Simulation summary

formula	symmetry	theory	reflectivity at 450 nm [%]	reflectivity at 550 nm [%]	reflectivity at 633 nm [%]	reflectivity at 650 nm [%]
Ir5Mo	No. 189	DFT-r2SCAN	67	67	68	68